First-principles data

Compound & Case & Theory & Remark & Result \\
\hline
Ga-Zn-O in the amorphous phase (Ga:Zn at. ratio 5:1) & O atom (neighbours Ga at 1.84 Å (which has 3 O), Ga at 1.86 Å (4 O), Zn at 1.87 Å (4 O); 2.96 Å from the defect) at an O vacancy (charge 0; the missing O was bonded to 3 Ga; nearest metals Ga at 1.5 Å, Ga at 1.6 Å, Ga at 2.2 Å, Ga at 3.4 Å and Ga at 3.7 Å), spectrum broadened by 1 eV, photon energies calibrated using the experimental ZnO peak & r²SCAN with a full core hole & such values missed their lab check; a learned potential made the glass & onset of the O K-edge absorption (where the cross-section reaches 0.25 Mb) 532.90 eV; centroid of the O K-edge absorption (over 528 to 548 eV) 538.86 eV; peak energy of the O K-edge absorption (1st of 3 peaks) 535.2 eV; peak energy of the O K-edge absorption (2nd of 3 peaks) 537.2 eV; peak energy of the O K-edge absorption (3rd of 3 peaks) 545.7 eV \\
low-density amorphous structure of InGaZnO$_{4}$ at 5.53 grams per cubic centimetre & mean spectrum of 8 random O atoms, defect-free quenched configuration #6, spectral broadening 1 eV, measured ZnO peak used as the energy calibration standard & LAK with a full core hole on r²SCAN geometries & such values missed their lab check; a learned potential made the glass & onset of the O K-edge absorption (where the cross-section reaches 0.25 Mb) 532.04 eV; centroid of the O K-edge absorption (over 528 to 548 eV) 538.57 eV; peak energy of the O K-edge absorption (the only peak) 535.2 eV \\
amorphous In-Ga-Zn oxide (In:Ga:Zn = 3:2:1) & O atom (neighbours Zn at 1.99 Å (which has 4 O), In at 2.16 Å (5 O), In at 2.17 Å (6 O), In at 2.46 Å (3 O); 2.4 Å from the defect) at an O vacancy (charge 0; the missing O was bonded to 3 In and 1 Ga; nearest metals In at 1.4 Å, Ga at 2.1 Å, In at 2.3 Å, In at 2.6 Å and Zn at 3.3 Å), 1 eV broadening, energy scale calibrated to ZnO's measured peak & LAK with a full core hole on r²SCAN geometries & such values missed their lab check; a learned potential made the glass; it may ionize in a larger cell & onset of the O K-edge absorption (where the cross-section reaches 0.25 Mb) 531.23 eV; centroid of the O K-edge absorption (over 528 to 548 eV) 538.00 eV; peak energy of the O K-edge absorption (the only peak) 533.4 eV \\
amorphous In-Ga oxide (In:Ga = 2:1) & O atom (neighbours Ga at 1.87 Å (which has 5 O), In at 2.07 Å (6 O), In at 2.07 Å (5 O)), defect-free, quenched sample 8, 1 eV broadening, energy scale calibrated to ZnO's measured peak & r²SCAN with a full core hole & such values missed their lab check; a learned potential made the glass & onset of the O K-edge absorption (where the cross-section reaches 0.25 Mb) 532.17 eV; centroid of the O K-edge absorption (over 528 to 548 eV) 538.89 eV; peak energy of the O K-edge absorption (1st of 3 peaks) 534.0 eV; peak energy of the O K-edge absorption (2nd of 3 peaks) 540.8 eV; peak energy of the O K-edge absorption (3rd of 3 peaks) 544.9 eV \\
amorphous In-Zn oxide (In:Zn = 1:2) & O atom (neighbours Zn at 1.93 Å (which has 4 O), Zn at 1.94 Å (4 O), Zn at 1.99 Å (4 O), Zn at 2.00 Å (4 O)), defect-free, quenched sample 6, 1 eV broadening, energy scale calibrated to ZnO's measured peak & LAK with a full core hole on r²SCAN geometries & such values missed their lab check; a learned potential made the glass & onset of the O K-edge absorption (where the cross-section reaches 0.25 Mb) 532.36 eV; centroid of the O K-edge absorption (over 528 to 548 eV) 538.66 eV; peak energy of the O K-edge absorption (1st of 2 peaks) 534.4 eV; peak energy of the O K-edge absorption (2nd of 2 peaks) 536.4 eV \\
In-Ga-O in the amorphous phase (In:Ga at. ratio 1:1) & O atom (neighbours Ga at 1.87 Å (which has 4 O), In at 2.22 Å (6 O), In at 2.23 Å (5 O), In at 2.45 Å (6 O)), defect-free quenched configuration #5, spectral broadening 1 eV, measured ZnO peak used as the energy calibration standard & r²SCAN with half a core hole & such values missed their lab check; a learned potential made the glass & onset of the O K-edge absorption (where the cross-section reaches 0.25 Mb) 531.77 eV; centroid of the O K-edge absorption (over 528 to 548 eV) 538.71 eV; peak energy of the O K-edge absorption (1st of 4 peaks) 533.7 eV; peak energy of the O K-edge absorption (2nd of 4 peaks) 535.6 eV; peak energy of the O K-edge absorption (3rd of 4 peaks) 538.3 eV; peak energy of the O K-edge absorption (4th of 4 peaks) 547.1 eV \\
In-Ga-O in the amorphous phase (In:Ga at. ratio 1:2) & O atom (neighbours Ga at 1.85 Å (which has 5 O), Ga at 1.91 Å (6 O), In at 2.07 Å (6 O)), defect-free quenched configuration #1, spectral broadening 1 eV, measured ZnO peak used as the energy calibration standard & r²SCAN with a full core hole & such values missed their lab check; a learned potential made the glass & onset of the O K-edge absorption (where the cross-section reaches 0.25 Mb) 532.21 eV; centroid of the O K-edge absorption (over 528 to 548 eV) 539.11 eV; peak energy of the O K-edge absorption (1st of 5 peaks) 533.7 eV; peak energy of the O K-edge absorption (2nd of 5 peaks) 534.8 eV; peak energy of the O K-edge absorption (3rd of 5 peaks) 538.8 eV; peak energy of the O K-edge absorption (4th of 5 peaks) 540.5 eV \\
amorphous InGaZnO_x (In/Ga/Zn molar ratio 1/3/2) & O atom (neighbours Ga at 1.85 Å (which has 4 O), Ga at 1.87 Å (4 O), In at 2.13 Å (5 O)), defect-free quenched configuration #7, spectral broadening 1 eV, measured ZnO peak used as the energy calibration standard & r²SCAN with a full core hole & such values missed their lab check; a learned potential made the glass & onset of the O K-edge absorption (where the cross-section reaches 0.25 Mb) 532.56 eV; centroid of the O K-edge absorption (over 528 to 548 eV) 538.77 eV; peak energy of the O K-edge absorption (1st of 5 peaks) 534.1 eV; peak energy of the O K-edge absorption (2nd of 5 peaks) 535.8 eV; peak energy of the O K-edge absorption (3rd of 5 peaks) 537.8 eV; peak energy of the O K-edge absorption (4th of 5 peaks) 540.5 eV \\
amorphous InGaZnO_x (In/Ga/Zn molar ratio 10/1/1) & O atom (neighbours In at 2.11 Å (which has 4 O), In at 2.16 Å (5 O), In at 2.30 Å (5 O), In at 2.42 Å (6 O)), defect-free quenched configuration #6, spectral broadening 1 eV, measured ZnO peak used as the energy calibration standard & r²SCAN with half a core hole & such values missed their lab check; a learned potential made the glass & onset of the O K-edge absorption (where the cross-section reaches 0.25 Mb) 530.75 eV; centroid of the O K-edge absorption (over 528 to 548 eV) 538.04 eV; peak energy of the O K-edge absorption (1st of 2 peaks) 532.6 eV; peak energy of the O K-edge absorption (2nd of 2 peaks) 538.2 eV \\
Ga-Zn-O in the amorphous phase (Ga:Zn at. ratio 2:1) & O atom (neighbours Ga at 1.87 Å (which has 4 O), Ga at 1.89 Å (4 O), Zn at 1.99 Å (4 O)), defect-free quenched configuration #8, spectral broadening 1 eV, measured ZnO peak used as the energy calibration standard & r²SCAN with a full core hole & such values missed their lab check; a learned potential made the glass & onset of the O K-edge absorption (where the cross-section reaches 0.25 Mb) 532.71 eV; centroid of the O K-edge absorption (over 528 to 548 eV) 538.50 eV; peak energy of the O K-edge absorption (1st of 2 peaks) 534.3 eV; peak energy of the O K-edge absorption (2nd of 2 peaks) 541.1 eV \\
amorphous InGaZnO_x (In/Ga/Zn molar ratio 1/1/2) & O atom (neighbours Ga at 1.96 Å (which has 5 O), Zn at 2.08 Å (5 O), In at 2.15 Å (6 O), In at 2.18 Å (5 O)), defect-free quenched configuration #7, spectral broadening 1 eV, measured ZnO peak used as the energy calibration standard & LAK with a full core hole on r²SCAN geometries & such values missed their lab check; a learned potential made the glass & onset of the O K-edge absorption (where the cross-section reaches 0.25 Mb) 531.67 eV; centroid of the O K-edge absorption (over 528 to 548 eV) 538.88 eV; peak energy of the O K-edge absorption (1st of 2 peaks) 533.8 eV; peak energy of the O K-edge absorption (2nd of 2 peaks) 538.8 eV \\
amorphous InGaZnO_x (In/Ga/Zn molar ratio 1/4/1) & O atom (neighbours Ga at 1.83 Å (which has 4 O), Ga at 1.92 Å (5 O), Ga at 1.94 Å (5 O)), defect-free quenched configuration #3, spectral broadening 1 eV, measured ZnO peak used as the energy calibration standard & r²SCAN with a full core hole & such values missed their lab check; a learned potential made the glass & onset of the O K-edge absorption (where the cross-section reaches 0.25 Mb) 532.58 eV; centroid of the O K-edge absorption (over 528 to 548 eV) 539.32 eV; peak energy of the O K-edge absorption (1st of 4 peaks) 534.6 eV; peak energy of the O K-edge absorption (2nd of 4 peaks) 538.2 eV; peak energy of the O K-edge absorption (3rd of 4 peaks) 542.1 eV; peak energy of the O K-edge absorption (4th of 4 peaks) 546.4 eV \\
In-Ga-O in the amorphous phase (In:Ga at. ratio 1:5) & O atom (neighbours Ga at 1.85 Å (which has 5 O), In at 2.04 Å (6 O), In at 2.24 Å (6 O)), defect-free quenched configuration #2, spectral broadening 1 eV, measured ZnO peak used as the energy calibration standard & r²SCAN with a full core hole & such values missed their lab check; a learned potential made the glass & onset of the O K-edge absorption (where the cross-section reaches 0.25 Mb) 531.78 eV; centroid of the O K-edge absorption (over 528 to 548 eV) 538.45 eV; peak energy of the O K-edge absorption (1st of 4 peaks) 534.1 eV; peak energy of the O K-edge absorption (2nd of 4 peaks) 538.1 eV; peak energy of the O K-edge absorption (3rd of 4 peaks) 539.5 eV; peak energy of the O K-edge absorption (4th of 4 peaks) 545.0 eV \\
amorphous In-Ga-Zn oxide (In:Ga:Zn = 3:1:2) & O atom (neighbours Ga at 1.88 Å (which has 4 O), In at 2.08 Å (5 O), Zn at 2.16 Å (4 O), In at 2.28 Å (6 O); 2.06 Å from the defect) at an O vacancy (charge +2; the missing O was bonded to 1 In, 1 Ga and 1 Zn; nearest metals Zn at 1.8 Å, Ga at 2.0 Å, In at 2.6 Å, In at 3.3 Å and In at 3.4 Å), 1 eV broadening, energy scale calibrated to ZnO's measured peak & r²SCAN with half a core hole & such values missed their lab check; a learned potential made the glass; the structure isn't a minimum in HSE06 & onset of the O K-edge absorption (where the cross-section reaches 0.25 Mb) 531.90 eV; centroid of the O K-edge absorption (over 528 to 548 eV) 538.80 eV; peak energy of the O K-edge absorption (1st of 4 peaks) 533.9 eV; peak energy of the O K-edge absorption (2nd of 4 peaks) 536.8 eV; peak energy of the O K-edge absorption (3rd of 4 peaks) 539.4 eV; peak energy of the O K-edge absorption (4th of 4 peaks) 541.2 eV \\
amorphous InGaZnO_x (In/Ga/Zn molar ratio 1/3/6) & O atom (neighbours Ga at 1.80 Å (which has 4 O), Zn at 1.89 Å (4 O), Zn at 1.95 Å (4 O)), defect-free quenched configuration #8, spectral broadening 1 eV, measured ZnO peak used as the energy calibration standard & r²SCAN with a full core hole & such values missed their lab check; a learned potential made the glass & onset of the O K-edge absorption (where the cross-section reaches 0.25 Mb) 532.32 eV; centroid of the O K-edge absorption (over 528 to 548 eV) 538.92 eV; peak energy of the O K-edge absorption (1st of 5 peaks) 534.9 eV; peak energy of the O K-edge absorption (2nd of 5 peaks) 537.8 eV; peak energy of the O K-edge absorption (3rd of 5 peaks) 541.1 eV; peak energy of the O K-edge absorption (4th of 5 peaks) 543.5 eV \\
amorphous InGaZnO_x (In/Ga/Zn molar ratio 2/1/2) & O atom (neighbours Ga at 1.87 Å (which has 4 O), In at 2.08 Å (5 O), In at 2.19 Å (6 O); 3.76 Å from the defect) at an O vacancy (charge 0; the missing O was bonded to 2 In, 1 Ga and 1 Zn; nearest metals Zn at 1.5 Å, Ga at 1.6 Å, In at 2.7 Å, In at 2.7 Å and Zn at 3.2 Å), spectrum broadened by 1 eV, photon energies calibrated using the experimental ZnO peak & LAK with a full core hole on r²SCAN geometries & such values missed their lab check; a learned potential made the glass & onset of the O K-edge absorption (where the cross-section reaches 0.25 Mb) 531.66 eV; centroid of the O K-edge absorption (over 528 to 548 eV) 538.33 eV; peak energy of the O K-edge absorption (1st of 3 peaks) 533.8 eV; peak energy of the O K-edge absorption (2nd of 3 peaks) 537.7 eV; peak energy of the O K-edge absorption (3rd of 3 peaks) 546.3 eV \\
In-Zn-O in the amorphous phase (In:Zn at. ratio 5:1) & O atom (neighbours In at 2.05 Å (which has 5 O), In at 2.11 Å (6 O), In at 2.12 Å (6 O)), defect-free quenched configuration #1, spectral broadening 1 eV, measured ZnO peak used as the energy calibration standard & r²SCAN with half a core hole & such values missed their lab check; a learned potential made the glass & onset of the O K-edge absorption (where the cross-section reaches 0.25 Mb) 531.30 eV; centroid of the O K-edge absorption (over 528 to 548 eV) 538.28 eV; peak energy of the O K-edge absorption (1st of 2 peaks) 533.9 eV; peak energy of the O K-edge absorption (2nd of 2 peaks) 538.6 eV \\
amorphous In-Zn oxide (In:Zn = 1:5) & O atom (neighbours Zn at 1.99 Å (which has 5 O), Zn at 2.00 Å (4 O), Zn at 2.01 Å (4 O), Zn at 2.03 Å (4 O)), defect-free, quenched sample 3, 1 eV broadening, energy scale calibrated to ZnO's measured peak & r²SCAN with a full core hole & such values missed their lab check; a learned potential made the glass & onset of the O K-edge absorption (where the cross-section reaches 0.25 Mb) 532.08 eV; centroid of the O K-edge absorption (over 528 to 548 eV) 538.38 eV; peak energy of the O K-edge absorption (1st of 3 peaks) 536.7 eV; peak energy of the O K-edge absorption (2nd of 3 peaks) 542.7 eV; peak energy of the O K-edge absorption (3rd of 3 peaks) 544.9 eV \\
amorphous In-Ga-Zn oxide (In:Ga:Zn = 2:3:1) & mean spectrum of 64 random O atoms, defect-free, 1 eV broadening, energy scale calibrated to ZnO's measured peak & r²SCAN with a full core hole & such values missed their lab check; a learned potential made the glass & onset of the O K-edge absorption (where the cross-section reaches 0.25 Mb) 532.12 eV; centroid of the O K-edge absorption (over 528 to 548 eV) 538.57 eV; peak energy of the O K-edge absorption (the only peak) 534.3 eV \\
amorphous Ga$_{2}$O$_{3}$ (a-Ga$_{2}$O$_{3}$) & O atom (neighbours Ga at 1.90 Å (which has 4 O), Ga at 1.94 Å (4 O), Ga at 1.98 Å (5 O); 1.47 Å from the defect) at an O vacancy (charge +2; the missing O was bonded to 4 Ga; nearest metals Ga at 2.1 Å, Ga at 2.1 Å, Ga at 2.3 Å, Ga at 2.4 Å and Ga at 3.1 Å), spectrum broadened by 1 eV, photon energies calibrated using the experimental ZnO peak & r²SCAN with half a core hole & such values missed their lab check; a learned potential made the glass & onset of the O K-edge absorption (where the cross-section reaches 0.25 Mb) 532.68 eV; centroid of the O K-edge absorption (over 528 to 548 eV) 539.11 eV; peak energy of the O K-edge absorption (1st of 3 peaks) 534.6 eV; peak energy of the O K-edge absorption (2nd of 3 peaks) 539.1 eV; peak energy of the O K-edge absorption (3rd of 3 peaks) 543.2 eV \\
Ga-Zn-O in the amorphous phase (Ga:Zn at. ratio 1:1) & O atom (neighbours Ga at 1.84 Å (which has 4 O), Ga at 1.85 Å (4 O), Ga at 2.01 Å (5 O)), defect-free quenched configuration #2, spectral broadening 1 eV, measured ZnO peak used as the energy calibration standard & r²SCAN with half a core hole & such values missed their lab check; a learned potential made the glass & onset of the O K-edge absorption (where the cross-section reaches 0.25 Mb) 533.23 eV; centroid of the O K-edge absorption (over 528 to 548 eV) 539.28 eV; peak energy of the O K-edge absorption (1st of 4 peaks) 535.6 eV; peak energy of the O K-edge absorption (2nd of 4 peaks) 538.6 eV; peak energy of the O K-edge absorption (3rd of 4 peaks) 540.5 eV; peak energy of the O K-edge absorption (4th of 4 peaks) 546.0 eV \\
amorphous In-Ga-Zn oxide (In:Ga:Zn = 1:2:1) & O atom (neighbours Ga at 1.83 Å (which has 4 O), Ga at 1.86 Å (4 O), Zn at 2.02 Å (4 O)), defect-free, quenched sample 6, 1 eV broadening, energy scale calibrated to ZnO's measured peak & r²SCAN with half a core hole & such values missed their lab check; a learned potential made the glass & onset of the O K-edge absorption (where the cross-section reaches 0.25 Mb) 532.63 eV; centroid of the O K-edge absorption (over 528 to 548 eV) 539.22 eV; peak energy of the O K-edge absorption (1st of 3 peaks) 534.8 eV; peak energy of the O K-edge absorption (2nd of 3 peaks) 537.6 eV; peak energy of the O K-edge absorption (3rd of 3 peaks) 543.8 eV \\
amorphous In-Zn oxide (In:Zn = 1:1) & O atom (neighbours Zn at 2.03 Å (which has 4 O), In at 2.10 Å (5 O), Zn at 2.10 Å (4 O), In at 2.20 Å (5 O)), defect-free, quenched sample 7, 1 eV broadening, energy scale calibrated to ZnO's measured peak & r²SCAN with half a core hole & such values missed their lab check; a learned potential made the glass & onset of the O K-edge absorption (where the cross-section reaches 0.25 Mb) 531.30 eV; centroid of the O K-edge absorption (over 528 to 548 eV) 538.67 eV; peak energy of the O K-edge absorption (1st of 4 peaks) 533.8 eV; peak energy of the O K-edge absorption (2nd of 4 peaks) 535.6 eV; peak energy of the O K-edge absorption (3rd of 4 peaks) 539.4 eV; peak energy of the O K-edge absorption (4th of 4 peaks) 545.0 eV \\
amorphous InGaZnO_x (In/Ga/Zn molar ratio 4/1/1) & O atom (neighbours Ga at 1.86 Å (which has 4 O), Ga at 1.95 Å (4 O), Zn at 2.05 Å (4 O), In at 2.26 Å (6 O)), quench 7, defect-free, rearranged to lower energy, 1 eV broadening, energies calibrated to expt. ZnO peak & r²SCAN with a full core hole & such values missed their lab check; a learned potential made the glass & onset of the O K-edge absorption (where the cross-section reaches 0.25 Mb) 532.74 eV; centroid of the O K-edge absorption (over 528 to 548 eV) 538.79 eV; peak energy of the O K-edge absorption (1st of 2 peaks) 534.6 eV; peak energy of the O K-edge absorption (2nd of 2 peaks) 539.2 eV \\